According to transition-state theory on r2SCAN+rVV10, the reaction Hf(NEtMe)4 → Hf(NEtMe)3* + NEtMe* (Hf(NEtMe)4 = tetrakis(ethylmethylamido)hafnium) on bare W(110) surface (supercell area 1.13 nm², p_gas = 10 Pa) (remark: this method missed its lab check on sticking probabilities; crowded by its periodic images; with estimated vibrations) has a log10 of the prefactor of the reaction from the adsorbed state in s⁻¹ at 250 °C of 13.1 and a log10 of the rate constant from the adsorbed state in s⁻¹ at 250 °C of 7.5.

At the transition-state theory on r2SCAN+rVV10 level, the reaction Hf(NMe2)4 → C8H23HfN4* + H* (by C-H scission; Hf(NMe2)4 = tetrakis(dimethylamido)hafnium) at a full inhibitor layer of acetylacetone (enol) (bound by Hacac → C5H7O2* + ½ H2; 2.5 per nm²), less one molecule per cell, on bare Ru(0001) surface (supercell area 1.57 nm², p_gas = 10 Pa) (remark: not checked against measurements; with estimated vibrations) shows a log10 of the prefactor of the reaction from the adsorbed state in s⁻¹ at 250 °C of 8.6 and a log10 of the rate constant from the adsorbed state in s⁻¹ at 250 °C of 5.0.

At the transition-state theory on r2SCAN+rVV10 level, the reaction [C11H19O2]* + HfCl4 → Cl* + [C11H19O2]HfCl3 at a full inhibitor layer of 2,2,6,6-tetramethyl-3,5-heptanedione (enol) (bound by Hthd + OH* → C11H19O2* + H2O; 1.4 per nm²) on amorphous SiO2 with 4.1 OH per nm² (1.45 nm² cell, gas at 10 Pa) (remark: not checked against measurements; an unconfirmed saddle; one patch of a glass that a learned potential made; the reference layer relaxed to a lower form; the slab has a lower form; with estimated vibrations) shows a log10 of the prefactor of the reaction from the adsorbed state in s⁻¹ at 250 °C of 13.1 and a log10 of the rate constant from the adsorbed state in s⁻¹ at 250 °C of -9.6.

According to transition-state theory on r2SCAN+rVV10, the reaction O-[C3H9Si]* + HfCp2Cl2 → O-Hf(C5H5)2Cl* + [C3H9Si]Cl (HfCp2Cl2 = dichlorobis(cyclopentadienyl)hafnium) at a full inhibitor layer of (dimethylamino)trimethylsilane (bound by SiMe3(NMe2) + H* → SiC3H9* + C2H7N; 2.5 per nm²), less one molecule per cell, on amorphous HfO₂ with 6.7 OH/nm² (supercell area 1.19 nm², p_gas = 10 Pa) (remark: not checked against measurements; one patch of a glass that a learned potential made; with estimated vibrations) has a log10 of the prefactor of the reaction from the adsorbed state in s⁻¹ at 250 °C of 13.4 and a log10 of the rate constant from the adsorbed state in s⁻¹ at 250 °C of -13.9.

According to transition-state theory on r2SCAN+rVV10, the reaction [C4H9S]* + MoCl5 → Cl* + [C4H9S]MoCl4* at a full inhibitor layer of butanethiol (bound by BuSH → C4H9S* + ½ H2; 5.9 per nm²) on bare Mo(110) (1.54 nm² cell, gas at 10 Pa) (remark: not checked against measurements; each molecule is taken to wait as the bound ion; from a constrained structure, not a true saddle; the adsorbed precursor is ionized, so this holds only at about one per cell; the rate leaves out the wait in a deeper state, so may be far too fast; the top may be a constrained point on the way into the layer; with estimated vibrations) has a log10 of the prefactor of the reaction from the adsorbed state in s⁻¹ at 400 °C of 12.4 and a log10 of the rate constant from the adsorbed state in s⁻¹ at 400 °C of -7.6.

According to transition-state theory on r2SCAN+rVV10, the reaction RuCpEt(CO)2 → Ru(C5H5)Et(CO)* + CO (RuCpEt(CO)2 = dicarbonyl(cyclopentadienyl)(ethyl)ruthenium) on amorphous Si₃N₄, surface groups: 4.3 NH₂/nm² + 4.3 NH/nm² (supercell area 1.16 nm², p_gas = 10 Pa) (remark: this method missed its lab check on sticking probabilities; an approximate top, which may be no true saddle; its edge-sharing tetrahedra may be unusually reactive; one patch of a glass that a learned potential made; the slab has a lower form; with estimated vibrations) has a log10 of the prefactor of the reaction from the adsorbed state in s⁻¹ at 250 °C of 13.3 and a log10 of the rate constant from the adsorbed state in s⁻¹ at 250 °C of -7.7.

According to transition-state theory on r2SCAN+rVV10, the reaction [C5HF6O2]* + MoCl5 → Cl* + [C5HF6O2]MoCl4 at a full inhibitor layer of hexafluoroacetylacetone (enol) (bound by Hhfac + OH* → C5HO2F6* + H2O; 2.7 per nm²), less one molecule per cell, on amorphous Al₂O₃ with 7.2 OH/nm² (supercell area 1.11 nm², p_gas = 10 Pa) (remark: not checked against measurements; from a constrained structure, not a true saddle; one patch of a glass that a learned potential made; the slab has a lower form; the true top may be higher; with estimated vibrations) has a log10 of the prefactor of the reaction from the adsorbed state in s⁻¹ at 400 °C of 13.2 and a log10 of the rate constant from the adsorbed state in s⁻¹ at 400 °C of 2.0.

According to transition-state theory on r2SCAN+rVV10, the reaction [C6H5N]H* + Ru(EtCp)(dmpd) → [C6H5N]Ru(EtCp)* + Hdmpd (Ru(EtCp)(dmpd) = (2,4-dimethylpentadienyl)(ethylcyclopentadienyl)ruthenium) at a full inhibitor layer of aniline (bound by aniline → C6H6N* + ½ H2; 4.5 per nm²) on bare TiN(100) (1.78 nm² cell, gas at 10 Pa) (remark: not checked against measurements; from a constrained structure, not a true saddle; its electronic state is in doubt; with estimated vibrations) has a log10 of the prefactor of the reaction from the adsorbed state in s⁻¹ at 250 °C of 13.6 and a log10 of the rate constant from the adsorbed state in s⁻¹ at 250 °C of -54.5.